Calculated properties

At the optB88-vdW//rev-vdW-DF2 level, the loss of one H atom from adsorbed SiH2I2 to the Mo(110) surface, leaving SiHI2* and H* (remark: the same calculation in rev-vdW-DF2 missed its lab check; it probably has a faster way to split; only an estimate, as no saddle converged; a reactant or product has no intact minimum) shows an apparent activation barrier, referenced to the gas-phase reactant of -0.87 eV. At the rev-vdW-DF2 level, SiH3N(C(CH3)(NCH3))(CH3)* → SiH2N(C(CH3)(NCH3))(CH3)* + H* on the Rh(111) surface (remark: this method missed its lab check; it probably has a faster way to split; only an estimate, as no saddle converged; a reactant or product has no intact minimum) shows an apparent activation barrier, referenced to the gas-phase reactant of -0.53 eV. According to RPBE//rev-vdW-DF2, the reaction CH3C(CH2)CH3* → CH3C(CH2)CH2* + H* on Cu(111) has an apparent activation barrier, referenced to the gas-phase reactant of 1.69 eV. At the r²SCAN+rVV10//rev-vdW-DF2 level, the reaction Cu(acac)2* → Cu(acac)* + acac* on Al-terminated θ-CuAl2(001) precovered with 2.7 CH3CH(CH2)CH3 per nm² (1.83 nm² cell, acac: acetylacetonate) (remark: the same calculation in rev-vdW-DF2 missed its lab check on clean surfaces' barriers; the surface itself rearranges; the layer rearranges into a higher form than its reference, and a lower one may exist; the search may have missed a lower arrangement of the layer) shows an apparent activation barrier, referenced to the gas-phase reactant of -4.14 eV. At the RPBE//rev-vdW-DF2 level, the reaction Al(iPr-amd)Cl2* → Al(iPr-amd)Cl* + Cl* on Al/Ni-terminated NiAl(110) (iPr-amd: N,N'-diisopropylacetamidinate) shows an apparent activation barrier, referenced to the gas-phase reactant of 0.92 eV. At the RPBE//rev-vdW-DF2 level, Ta(CH3)3Cl2* → Ta(CH3)3Cl* + Cl* on the Si-terminated TaSi2(10-12) surface shows an apparent activation barrier, referenced to the gas-phase reactant of 1.10 eV. According to RPBE//rev-vdW-DF2, the elementary step N2* → 2N* on Ir(111) in the presence of 3.9 NH* per nm² (A = 1.03 nm²) (remark: the barrier may be far too high, as the path may not begin at the reactant's lowest pose; counts from the reactant's rearranged layer; the top may be too high, as its layer is in a higher form than the reactant's; the search may have missed a lower arrangement of the layer) has an apparent activation barrier, referenced to the gas-phase reactant of 3.13 eV and a transition-state energy relative to that on the clean surface, both referenced to the gas phase of 0.55 eV. At the optB88-vdW//rev-vdW-DF2 level, the reaction Ru(cymene)(chd)* → Ru(cyclo[C(CH(CH3)2)CHCHC(CH2)CHCH])(chd)* + H* on Ru(0001) precovered with 5.7 NH per nm² (1.59 nm² cell, chd: 1,3-cyclohexadiene, cymene: p-cymene) (remark: the same calculation in rev-vdW-DF2 missed its lab check on clean surfaces' barriers; any barrier to entering the layer is left out) shows an apparent activation barrier, referenced to the gas-phase reactant of -0.45 eV. According to RPBE//rev-vdW-DF2, SiI3CH3* dissociation into CH3* + SiI3* on the silicon-terminated (210) surface of TiSi (b < c < a setting) (remark: only an estimate, as no saddle converged; further bonds break past the saddle) has an apparent activation barrier, referenced to the gas-phase reactant of 1.18 eV. According to RPBE//rev-vdW-DF2, the splitting of surface-bound SiHCl3 into adsorbed SiCl3 and one hydrogen adatom on the silicon-terminated (111) face of CoSi2 precovered with 9.0 chlorine atoms per square nanometer (A = 1.12 nm²) (remark: the barrier may be too high, as the path starts above the reactants' lowest state; the surface itself rearranges; the layer rearranges into a higher form than its reference, and a lower one may exist; may include a further rebuilding of the surface) has an apparent activation barrier, referenced to the gas-phase reactant of 4.48 eV and a transition-state energy relative to that on the clean surface, both referenced to the gas phase of 3.54 eV. At the RPBE//rev-vdW-DF2 level, AlF2I(a) → AlFI(a) + F(a) on IrAl(110)-Al/Ir shows an apparent activation barrier, referenced to the gas-phase reactant of -0.76 eV. At the optB88-vdW//rev-vdW-DF2 level, SiI3N(CH3)2* → SiI2N(CH3)2* + I* on the Si-terminated Mo3Si(110) surface (remark: the same calculation in rev-vdW-DF2 missed its lab check; DFT didn't follow the whole path) shows an apparent activation barrier, referenced to the gas-phase reactant of -1.19 eV.